Simulation summary

Crystal	Symmetry	Case	Theory	out-of-plane strain normal to (110) [%]
ZrNb2CN2	I4/mmm, #139	+1.5% (110) biaxial strain	PBEsol	-0.583
Ga3P2Sb	I-4m2, #119	-1.5% (110) biaxial strain	PBEsol	1.336
Ca2MgPbGe2	P-4m2, #115	+2.4% (110) biaxial strain	PBE	-1.206
FeCo6Pt	P4/mmm, #123	-1.5% (110) biaxial strain	PBEsol	1.142
CaTl2Si2	P4mm, #99	-1% (110) biaxial strain	PBEsol	0.626
Co2GaAl	P4/mmm	+2% biaxial strain in the (110) plane	PBE	-1.372
NaLaTi2O6 (sodium lanthanum titanate)	P4/mmm, #123	-1% (110) biaxial strain	r2SCAN	0.749
matlockite-type samarium oxychloride	-	-0.8% (110) biaxial strain	PBEsol	0.540
Sr2TiNbO6	P4/mmm, #123	+1.2% (110) biaxial strain	PBEsol	-0.622
TiSiO4 (titanium orthosilicate)	I-4, #82	+1% (110) biaxial strain	PBE	-1.487
InYAl2N4	P-42m, #111	+1.5% (110) biaxial strain	PBE	-1.016
CrNbO4 (chromium niobate)	I-4m2, #119	+1% (110) biaxial strain	r2SCAN	-1.029
FeCo2Pd	P4mm	+2.4% biaxial strain in the (110) plane	PBE	-3.058
TiVO4	I-4m2, #119	+0.75% (110) biaxial strain	PBEsol	-0.784
CuAuSn	I4/mmm, #139	-4.5% (110) biaxial strain	PBE	8.141
Cu2ZnO4	I41/amd	+2% biaxial strain in the (110) plane	PBE	-2.053